First-principles data

RPBE-D3//r2SCAN+rVV10 gives Hf(NMe2)4 adsorbed on bare tetragonal SrTiO3(001), SrO-ended (coverage 0.83 per nm², intact) (remark: not checked against measurements; the real surface's reconstruction is left out) an electronic adsorption energy ΔE_ads, exothermic negative of -2.73 eV.
HSE06-D3//r2SCAN+rVV10 predicts that CO adsorbed on GaN(10-10), with one F on each top Ga and one H on each top N (coverage 1.01 per nm², intact) (remark: not checked against measurements) has an electronic adsorption energy ΔE_ads, exothermic negative of -0.29 eV.